First-principles data

We ran SG4 on CaBi (#123) and found that its near-Fermi-level density of states (DOS, window half-width ≈ 0.4 eV) is 0.397 states/eV per atom.
We ran MGGAC on CaMg2Au2 (#10) and found that its near-Fermi-level density of states (DOS, window half-width ≈ 0.4 eV) is 0.433 states/eV per atom.
We ran r2SCAN on a (100) slab of Zr5Cu2Al (#139) (thickness t = 8.6 Å) and found that its near-Fermi-level density of states (DOS, window half-width ≈ 0.2 eV) is 1.057 states/eV per atom.
We ran HISS on C substituting for B (6-fold site) in Ta7Ru6B8 (P6/m) (1 in 16) and found that its near-Fermi-level density of states (DOS, window half-width ≈ 0.4 eV) is 0.270 states/eV per atom.